DFT results

cubic ScHfRuNi in F-43m, point defect Au_{Ru}, sublattice concentration 1/8 by MACE-MPA-0 (machine-learned potential) → substitution energy 0.44 eV
B-type Sc2O3 in C2/m, Au substituting for Sc (site 2 of 3), 1 in 12 by r²SCAN → substitution energy 9.75 eV
cubic La4Sn3 in I-43d, point defect Sb_{Sn}, sublattice concentration 1/12 by HSE → substitution energy -0.94 eV
hexagonal Rb2Ag2SeTe in P-6m2, point defect Pt_{Ag} (next to 3 Te), sublattice concentration 1/8 by SevenNet-l3i5 (machine-learned potential) → substitution energy 0.63 eV
corundum-type vanadium trioxide in R-3c, point defect Zr_{V}, sublattice concentration 1/16 by GGA-PBEsol (remark: doubtful) → substitution energy -1.38 eV
orthorhombic nickel monoboride in Cmcm, point defect O_{B}, sublattice concentration 1/12 by LDA (remark: doubtful: it includes the strain energy of another functional's geometry) → substitution energy 0.65 eV
tetragonal Ir3Ni in P4/mmm, point defect Pd_{Ni}, sublattice concentration 1/8 by r²SCAN → substitution energy 0.57 eV
cubic Ba2CdPoO6 in Fm-3m, point defect As_{Po}, sublattice concentration 1/4 by r²SCAN+rVV10 → substitution energy -0.59 eV
tetragonal Ti2IrNiCu2Al2 in P-4m2, point defect Zn_{Cu} (site 1 of 2), sublattice concentration 1/8 by GGA-PBEsol → substitution energy 0.13 eV
monoclinic calcium monoaluminate in P2_1/m, point defect Ni_{Ca}, sublattice concentration 1/4 by GGA-PBEsol → substitution energy 6.60 eV
monoclinic In2Ga3Al3P8 in Pm, point defect Pb_{Al} (site 2 of 3), sublattice concentration 1/6 by mBEEF (remark: doubtful: it includes the strain energy of another functional's geometry) → substitution energy 2.81 eV
Ti5Ge3 in P63/mcm, Ta substituting for Ge, 1 in 12 by r²SCAN → substitution energy 3.25 eV
tetragonal MgAu5Bi in P4/mmm, point defect Ag_{Au} (12-fold site), sublattice concentration 1/20 by r²SCAN → substitution energy 0.17 eV
cubic perovskite strontium metasilicate, point defect Ba_{Sr}, sublattice concentration 1/8 by vdW-DF-cx → substitution energy 1.14 eV
Ra2ZrSnO6 in Fm-3m, Rb substituting for Ra, 1 in 8 by SCAN (remark: doubtful: it includes the strain energy of another functional's geometry) → substitution energy 4.51 eV
orthorhombic Ba2Nb2O7 in Cmc2_1, point defect Hf_{Nb} (6-fold site), sublattice concentration 1/8 by HSE (remark: doubtful: two programs disagree under PBEsol) → substitution energy 1.00 eV